First-principles data

Task: estimate the DD-r2SCAN + one-dimensional multiphonon theory with HSE06 coupling result for Cu on Ti's site in anatase TiO2 (I41/amd) (net spin 4 μB at charge +1 and 3 μB at charge 0) (remark: the same atoms are lower as another defect; from an extrapolated curve; other routes probably dominate; such values missed their lab check badly, and real capture can be far faster).
Answer: direct nonradiative multiphonon electron capture cross section at room temperature, initial charge state +1 2.2e-24 cm²

Task: estimate the DFT-r2SCAN result for an H atom (neighbours Ga at 1.67 Å (which has 3 O), Ga at 1.79 Å (3 O); nearest O at 2.68 and 2.70 Å) at an O vacancy holding one H (charge 0; as H on metal; the missing O was bonded to 2 Ga and 1 Zn; nearest metals Ga at 1.9 Å, Ga at 2.0 Å, Zn at 3.4 Å, Ga at 3.7 Å and Ga at 3.7 Å) in gallium zinc oxide (amorphous, 1 Ga per 1 Zn) (remark: not checked against measurements; a learned potential made the glass; this form is never the stable one in HSE06).
Answer: ¹H a$_{iso}$ 4.4 MHz, smallest-magnitude eigenvalue of the ¹H hyperfine matrix 3.1 MHz, principal value of A(¹H) with the second-largest magnitude 3.1 MHz and principal value of A(¹H) with the largest magnitude 6.8 MHz

Task: estimate the RPBE + transition-state theory with r2SCAN vibrations result for WSi2 (I4/mmm) (0.2 at.% excess Si) (remark: the same calculation in r2SCAN missed its lab check on diffusion in compounds; a lower path may exist; may not be converged with the cell's size).
Answer: E$_{a}$ of the formula-unit net-transport diffusivity (not tracer) at 300 °C, ⊥ c 5.06 eV, log10[D$_{f}$.u. (cm² s⁻¹)] for net mass transport, not tracer diffusion, at 100 °C, ⊥ c -71.1, log10[D$_{f}$.u. (cm² s⁻¹)] for net mass transport, not tracer diffusion, at 300 °C, ⊥ c -47.2 and log10[D$_{f}$.u. (cm² s⁻¹)] for net mass transport, not tracer diffusion, at 400 °C, ⊥ c -40.6

Q: What does rev-vdW-DF2 give for CH3CHI adsorbed on Ru(0001) precovered with 11.8 F per nm² (1.02 nm² cell) (remark: this method missed its lab check on clean surfaces)?
A: The formation energy relative to CH$_{4}$(g), HI(g) and H$_{2}$(g) is 1.40 eV and the shift in adsorption energy vs. the clean surface (positive if weaker) is -0.48 eV.

Task: estimate the DD-r2SCAN result for W on Hf's site next to interstitial H in monoclinic HfO2 (P21/c) (net spin 1 μB at charge -2 and 0 μB at charge -3) (remark: such values missed their lab check).
Answer: energy released on relaxing charge state -2 from the equilibrium geometry of charge state -3 to its own 0.94 eV, mean number of phonons emitted (Huang–Rhys factor) on relaxing in charge state -2 from the charge -3 geometry 26, effective phonon energy ħΩ in charge state -2, along the -2/-3 configuration coordinate 29 meV, energy released on relaxing charge state -3 from the equilibrium geometry of charge state -2 to its own 0.90 eV, mean number of phonons emitted (Huang–Rhys factor) on relaxing in charge state -3 from the charge -2 geometry 24 and effective phonon energy ħΩ in charge state -3, along the -2/-3 configuration coordinate 30 meV

Q: What does r2SCAN+rVV10 give for a free-standing (001) film of 6 cation layers cut from monoclinic (P21/c) Hf0.5Zr0.5O2 (Hf and Zr in alternate planes, 2×1 cell, bare, doped with 1 Y for Hf and 1 interstitial H per 53 Å² cell, dopants in the second cation layer at the face with the lower vacuum level before doping) (remark: not checked against measurements; includes a move of the H to the surface)?
A: The dissolution energy of bixbyite Y$_{2}$O$_{3}$ and H$_{2}$O in the host, releasing monoclinic HfO$_{2}$ is -1.010 eV per Y and the doping-induced shift in the vacuum-level offset (high-E$_{vac}$ side minus low-E$_{vac}$ side, as assigned before doping) is 1.39 eV.

Q: What does HSE06 on r2SCAN geometries give for an O atom (bonded to 2 Ga and 1 Zn; 3.15 Å from the defect) at an O vacancy holding one H (charge -1; as H on metal; the missing O was bonded to 3 In; nearest metals In at 2.1 Å, In at 2.6 Å, In at 2.6 Å, Ga at 2.6 Å and Ga at 3.1 Å) in non-crystalline In–Ga–Zn oxide with [In]:[Ga]:[Zn] = 2:1:3 (remark: such values missed their lab check; a learned potential made the glass; the structure isn't a minimum in HSE06; it may ionize in a larger cell; metals trap two of the electrons, and in HSE06 such forms are almost never as stable as charge +1)?
A: The C_Q (e²qQ/h) of ¹⁷O is 4.92 MHz.

Q: What does rev-vdW-DF2 give for the reaction Rh(C2H4)2(acac)* → Rh(C2H4)2* + acac* on Rh(111) precovered with 10.2 H per nm² (1.57 nm² cell, acac: acetylacetonate)?
A: The rhodium-oxygen distance in the activated complex (bond being broken) is 2.44 Å, the ν$_{imag}$ of the transition state (magnitude, slab frozen) is 80 1/cm, the q$_{Bader}$(ads) at the TS is -0.34 e and the ΔZPE‡ (forward) is -0.07 eV.

Task: estimate the HSE06 on r2SCAN geometries result for the metal atom (of those within 4 Å) whose 1s level changes most at an O vacancy (charge +2) in amorphous InGaZnO4 of low density (5.24 g/cm³) (remark: such values missed their lab check; a learned potential made the glass; some sites include a lasting rearrangement of the glass).
Answer: mean absolute ⁷¹Ga quadrupolar coupling constant C_Q over 8 sites where that atom is Ga 33.4 MHz, min abs(C_Q) of ⁷¹Ga for 8 sites with Ga as that atom 6.9 MHz, highest gallium-71 quadrupolar coupling magnitude C_Q across 8 sites where the atom is gallium 64.6 MHz and standard deviation (1σ) of the magnitude of the ⁷¹Ga quadrupolar coupling constant C_Q over 8 sites where that atom is Ga 20.7 MHz

Task: estimate the rev-vdW-DF2 result for the reaction Ir(cyclo[CCHCHCHCH])(C2H4)2* → Ir(C2H4)2* + cyclo[CCHCHCHCH]* on Ir(100) (remark: this method puts whole depositions too far uphill; an adsorbate's ring lies on the surface, and has nearly left its metal; a bond is so stretched that an adsorbate may be little more than its pieces).
Answer: ΔE of reaction with adsorbates at infinite separation -0.08 eV

Task: estimate the r2SCAN+rVV10 result for a free-standing (101) film of 6 cation layers cut from tetragonal (P42/nmc) Hf0.5Zr0.5O2 (indexed on a 3.6 × 3.6 × 5.2 Å cell, Hf and Zr in alternate planes, bare, doped with 1 La for Hf and 1 F for O per 45 Å² cell, dopants in the second cation layer) (remark: not checked against measurements; includes a move of the F to the surface).
Answer: smallest La-to-F distance r$_{min}$ 4.59 Å and average change in bond vectors far from the dopants 0.04 Å

Q: What does r2SCAN-D4//ωB97X-D3(BJ) give for the gas-phase dissociative ionization e⁻ + Nb(SiMe3)Cl4 → Nb(SiMe3)Cl3 + Cl⁺ + 2 e⁻ (remark: not checked against measurements)?
A: The thermodynamic threshold energy at 0 K is 16.54 eV.